{"formula": "surface decomposition of CH3CC* to CH2CC* + H* on the Al termination of Al3Ta(110)", "xc": "optB88-vdW//rev-vdW-DF2", "remark": "not checked against measurements", "ΔE of reaction with adsorbates at infinite separation [eV]": 0.54}
{"formula": "Al1 N2 Ti1", "sg": "I41/amd", "case": "Na in an interstitial position (Na_i), alloy with an ordered atomic arrangement", "xc": "optB86b-vdW on r²SCAN geometries", "remark": "not checked against measurements; a lower, disordered structure isn't counted; it pushes an atom of Al off its site", "E_sol(Na) vs. bulk Na [eV]": 9.11}
{"formula": "gas-phase dissociative electron attachment e⁻ + MoMe(CO)3 → Mo(CO)3⁻ + CH3", "xc": "ωB97M-V//ωB97X-D3(BJ)", "remark": "not checked against measurements; unsure, as CCSD(T) disagrees", "E_th (thermochemical, 0 K) [eV]": 0.68}
{"formula": "gas-phase dissociative electron attachment e⁻ + MoCl2(PMe3) → MoCl(PMe3) + Cl⁻", "xc": "PBE0-D3(BJ)//ωB97X-D3(BJ)", "remark": "not checked against measurements", "E_th (thermochemical, 0 K) [eV]": 0.53}
{"formula": "LaRhZn", "sg": "Pnma", "case": "r2SCAN structure, axes b < a < c", "xc": "LAK + Boltzmann transport with a constant relaxation time", "remark": "the same calculation in r2SCAN missed its lab check on Hall coefficients for a constant mean free path; a component's sign depends on the scattering that is assumed; so anisotropic that a polycrystal's value can lie far from the mean", "ordinary R_H at 295 K (H ∥ a, low-field limit, negative if electron-like) [×10⁻¹⁰ m³/C]": -7.50, "ordinary R_H (B ∥ b, B → 0, 295 K) [×10⁻¹⁰ m³/C]": -3.86, "low-field ordinary Hall coeff. (295 K, B ∥ c, n-type negative) [×10⁻¹⁰ m³/C]": -0.448, "ordinary Hall coefficient R_0 in the weak-field limit at 295 K, averaged over directions (negative for electron-like carriers) [×10⁻¹⁰ m³/C]": -3.94}
{"formula": "gallium arsenide", "sg": "F-43m", "case": "periodically ordered alloy containing 1 Zn_Ga per 8 Ga lattice sites, Ga7ZnAs8 (F-43m), uncharged cell, stretched in the [111] direction with all other strains free to relax", "xc": "HSE06 on r²SCAN geometries", "remark": "on a coarse k-mesh that may miss the band edges", "band gap at the r2SCAN peak stress (highest occupied to lowest unoccupied level, zero if the solute adds carriers) [eV]": 0.00}
{"formula": "Al(N(CH3)2)Cl* → Al(N(CH3)2)* + Cl* on Al-terminated RuAl(100)", "xc": "r²SCAN+rVV10//rev-vdW-DF2", "remark": "the same calculation in rev-vdW-DF2 missed its lab check", "transition-state energy relative to the adsorbed reactant [eV]": 0.70}
{"formula": "Langmuir–Hinshelwood step cyclo[C(CHCH)CHCHCHCH](a) + O(a) → cyclo[C(CHC)CHCHCHCH](a) + OH(a) over Rh(111)", "xc": "rev-vdW-DF2", "remark": "not checked against measurements", "ΔE of reaction with adsorbates at infinite separation [eV]": 0.29}
{"formula": "a-InGaZnO4 obtained at a quenching rate of 270 K ps⁻¹", "case": "O atom (bonded to 1 In and 3 Zn at 1.97 to 2.12 Å), pristine, quenched model 7", "xc": "DFT-r2SCAN", "remark": "such values missed their lab check; a learned potential made the glass", "¹⁷O NMR quadrupolar coupling parameter C_Q [MHz]": 1.83, "electric field gradient asymmetry parameter": 0.78}
{"formula": "wurtzite Al0.75Sc0.25N with Zn on 4.17% of the cation sites and O on 4.17% of the anion sites", "case": "stress-free, one quasi-random Al34Sc12Zn2N46O2 cell, uniform polarization reversal through the layered hexagonal structure", "xc": "DFT (LDA)", "P_s = ΔP/2 along the c axis [μC cm⁻²]": 116.2}
{"formula": "electron-impact dissociative attachment of SiHFClI gas forming SiHFCl and I⁻", "xc": "PBE0-D3(BJ)//ωB97X-D3(BJ)", "remark": "not checked against measurements", "E_th (thermochemical, 0 K) [eV]": 0.25}
{"formula": "aluminum nitride", "sg": "P63mc", "case": "(10-10) cleavage through a layer of interstitial H, wurtzite phase, H areal density 6.47 nm⁻², i.e. 1 per in-plane primitive cell, no net charge, cleavage between atomic layers separated by 1.79 Å, mixed Al/N termination on each side", "xc": "DFT-r2SCAN", "maximum local magnetic moment at large rigid separation [μB]": 0.31}
{"formula": "Al7 In1 N8", "sg": "Cm", "case": "Sn atom occupying an In lattice site (Sn_In), alloy with an ordered atomic arrangement", "xc": "DFT-r2SCAN", "nearest-neighbour Sn–N distance, charge state +1 [Å]": 2.03, "Sn off-site displacement, q = +1 [Å]": 0.02}
{"formula": "clean Mo(110)", "case": "reaction [C5H14NSi]* + Ru(EtCp)2 → EtCp* + [C5H14NSi]Ru(EtCp)* (Ru(EtCp)2 = bis(ethylcyclopentadienyl)ruthenium) at a full inhibitor layer of (dimethylamino)trimethylsilane (bound by SiMe3(NMe2) → SiC5H14N* + ½ H2; 2.0 per nm²), lateral cell area 1.54 nm², under 10 Pa of gas", "xc": "transition-state theory on rev-vdW-DF2//r²SCAN+rVV10", "remark": "not checked against measurements; from a constrained structure, not a true saddle; the final products' energy is unknown; with estimated vibrations", "log10(r_net / s⁻¹) per site at 150 °C, competing reactions neglected": -44.8, "log10(r_net / s⁻¹) per site at 250 °C, competing reactions neglected": -36.5, "log10(r_net / s⁻¹) per site at 350 °C, competing reactions neglected": -30.8}
{"formula": "rock-salt MgO supercell with 1 of its 16 Mg atoms replaced by Be", "case": "(001) film at +2% biaxial strain, space group Cm, pseudocubic axes a ≤ b, single domain at 0 K and fixed strain", "xc": "DFT-PBEsol", "remark": "the same calculation in r2SCAN+rVV10 missed its lab check; r2SCAN+rVV10 misses the rise in permittivity seen in real (Be,Mg)O films", "Tr(ε_static)/3": 11.5, "static out-of-plane permittivity": 9.09, "static dielectric constant ε_0 in the a direction": 12.7, "static κ along the b axis": 12.7, "static dielectric constant along c": 9.10}
{"formula": "a-Al2O3 slab with 7.2 surface OH per nm²", "case": "reaction MoCl5 → MoCl4* + Cl* at a full inhibitor layer of butylphosphonic acid (bound by BuPO3H2 + OH* → PC4H10O3* + H2O; 5.4 per nm²), less one molecule per cell,, surface cell area 1.11 nm²", "xc": "r²SCAN+rVV10", "remark": "an unconfirmed saddle; one patch of a glass that a learned potential made; the reference layer relaxed to a lower form; the slab has a lower form", "Mo–O distance of the forming or breaking bond in the activated complex [Å]": 2.03, "Cl–Al distance of the forming or breaking bond in the activated complex [Å]": 2.21, "Mo–Cl distance of the forming or breaking bond in the activated complex [Å]": 3.08, "O–Al distance of the forming or breaking bond in the activated complex [Å]": 2.54}
{"formula": "W(110) at a terrace loading of 8.0 F/nm²", "case": "etch step *WOF3 + *F → WOF4(g) (the W is an adatom, and takes F from the terrace), 1.13 nm² supercell", "xc": "r²SCAN+rVV10", "remark": "not checked against measurements", "overall reaction energy to the desorbed products [eV]": 3.94, "E_rxn to the adsorbed product state [eV]": 0.87, "E_des(product) [eV]": 3.07}
{"formula": "polar Pca2₁ ZrO2 containing Ba on 3.12% of cation sites together with compensating O-site vacancies on 1.56% of O sites", "case": "-2% biaxially strained (001) film, disorder represented by a single Zr31BaO63 SQS, concerted polarization flip via Pbcm as the oxygens pass between cations from one side of their plane to the other", "xc": "DFT (LDA)", "remark": "the same calculation in r2SCAN+rVV10 missed its lab check; real films switch at far lower fields", "intrinsic coercive field from the maximum slope of the switching path, forward [MV/cm]": 20.0, "intrinsic coercive field for backward switching, from the steepest slope of the energy path [MV/cm]": 17.2}
{"formula": "In-doped 4H-SiC (P6₃mc, 1.0×10²¹ cm⁻³, 2.08% of Si sites substituted)", "case": "neutral dopant in a periodic supercell, hexagonal site with 4 C neighbors, undoped r2SCAN lattice parameters, 3m site symmetry, without SOC", "xc": "TASK on r²SCAN geometries", "remark": "the same calculation in HSE06 missed its lab check; another form is close in energy, and other methods may prefer it; the mass is rough, as the band is strongly mixed", "free-hole optical mass m_opt [mₑ]": 1.38, "unscreened plasma frequency [eV]": 1.00}
{"formula": "zinc oxide", "case": "Sn atom occupying a Zn lattice site (Sn_Zn), 1E20 defects/cc, defect charge +2, free-carrier scattering off", "xc": "HSE06 (partly with r²SCAN force constants) + T-matrix and Boltzmann transport", "remark": "the same calculation in r2SCAN missed its lab check on dopants that give free carriers; the defect's scattering is probably a little low; the change in the bonds probably reaches beyond the atoms calculated; the longest shear waves are probably too slow", "mean inverse phonon lifetime at 0.5 THz from defect-induced force-constant changes alone [ns⁻¹]": 0.024, "mean inverse phonon lifetime at 1 THz from defect-induced force-constant changes alone [ns⁻¹]": 0.32}
{"formula": "[SbF6]⁻(aq)", "case": "singlet with an octahedral ligand arrangement", "xc": "B3LYP-D4/C-PCM with no outer waters", "bond length d(Sb-F) [Å]": 1.932}
{"formula": "reaction TiOI2⁺(g, rearranged) → TiI2⁺(g) + O(g)", "xc": "ωB97M-V//ωB97X-D3(BJ)", "remark": "not checked against measurements; unsure, as CCSD(T) disagrees", "dissociation energy (T = 0 K) [eV]": 4.83}
{"formula": "gas-phase reaction [Ta(OH)5]2 → 2 Ta(OH)5", "xc": "ωB97M-V//PBE0-D3(BJ)", "remark": "not checked against measurements", "ΔH_diss(298 K) [kJ mol⁻¹]": 150.0, "Gibbs free energy of reaction at 298 K and 1 bar [kJ mol⁻¹]": 79, "Gibbs free energy of reaction at 500 K and 1 bar [kJ mol⁻¹]": 30, "Gibbs free energy of reaction at 700 K and 1 bar [kJ mol⁻¹]": -17}
{"formula": "Σ41 (910)[001] symmetric tilt grain boundary in fcc Al", "xc": "DFT-r2SCAN", "remark": "not checked against measurements; may depend on the cell's size", "separation energy per unit area with respect to the crystal's relaxed free surfaces [J/m2]": 1.64}
{"formula": "amorphous In-Ga-Zn oxide (In:Ga:Zn = 4:1:1)", "case": "O atom (bonded to 4 In; 3.36 Å from the defect) at an O vacancy holding one H (charge -1; as H on metal; the missing O was bonded to 3 In and 1 Zn; nearest metals Ga at 1.7 Å, In at 1.7 Å, In at 2.5 Å, In at 2.9 Å and Zn at 3.2 Å)", "xc": "LAK on r²SCAN geometries", "remark": "such values missed their lab check; a learned potential made the glass; metals trap two of the electrons, and in HSE06 such forms are almost never as stable as charge +1", "¹⁷O NMR quadrupolar coupling parameter C_Q [MHz]": -1.98}
{"formula": "extra H atom at an interstitial site near the amorphous HfO2/amorphous InGa3Zn2O8 interface", "case": "site in a-InGa3Zn2O8 at 1.9 Å from interface no. 2, bound to 1 O in the +1 state and to 1 In in the -1 state", "xc": "HISS", "remark": "one site in one model; one charge is only metastable; the glass itself may hold the carrier; includes a wider rearrangement of the stack; the same calculation in HSE06 missed its lab check", "(+1/-1) charge transition level above the VBM of amorphous InGa3Zn2O8 [eV]": 4.36}
{"formula": "aqueous ligand substitution [MoO3(OH)]⁻ + C2H4O2 → [MoO3(C2H3O2)]⁻ + H2O", "case": "ligand, in any protonation state: acetate", "xc": "LC-ωPBE-D3(BJ)/SMD//B3LYP-D4 with no outer waters", "remark": "not checked against measurements, and ωB97M-V/SMD's mean absolute error on binding constants is 8.1 log units", "logarithmic equilibrium constant log K at 25 °C": -1.7}
{"formula": "gas-phase MoO2ClBr fragmenting into MoO2Br and atomic chlorine", "xc": "B2GP-PLYP-D3(BJ)//ωB97X-D3(BJ)", "remark": "not checked against measurements", "bond dissociation energy (BDE) at 0 K [eV]": 4.37}
{"formula": "the reaction Cu(P(CH3)3)* → Cu* + P(CH3)3* on Cu(111)", "xc": "r²SCAN+rVV10//rev-vdW-DF2", "remark": "the same calculation in rev-vdW-DF2 missed its lab check", "transition-state energy relative to the adsorbed reactant [eV]": 0.63}
{"formula": "gas-phase B(SiH3)Cl2 fragmenting into B(SiH3)Cl and atomic chlorine", "xc": "B2GP-PLYP-D3(BJ)//ωB97X-D3(BJ)", "remark": "not checked against measurements", "bond dissociation energy (BDE) at 0 K [eV]": 5.00}
{"formula": "clean CoSi2(111) with the surface stacking sequence Si/Co/Si", "case": "Cl atom (in CH3Cl2Si; bonded to Si, and to Si of the surface) of reacted SiMeCl3 (split into CH3Cl2Si (on Co and Si) and Cl (on Co and Si)), surface coverage 0.91 nm⁻²", "xc": "r²SCAN on r²SCAN+rVV10 geometries", "remark": "other products may be lower", "ground-state partial charge on Cl from Bader analysis [e]": -0.73, "net Bader charge of the core-ionized chlorine atom, core-hole charge included [e]": -0.09, "extra electrons in the adsorbate's Bader volumes with the core hole relative to the ground state (overestimate of charge transfer)": 0.56}
{"formula": "Al(C2H5)3Cl on Al/Co-terminated CoAl(110)", "xc": "rev-vdW-DF2", "remark": "this method missed its lab check", "E_form using solid Al and CH4, HCl and H2 gases as references [eV]": 1.56}